Ag1 Au2 Co3 Sb6 (space group R-3, rhombohedral) was studied in PET-OMat-S (machine-learned potential), where its K_0 equals 92 GPa.
Within PET-OMat-S (machine-learned potential), TaCo2Pd (space group Pmmn) is found to have a K_0 of 206 GPa.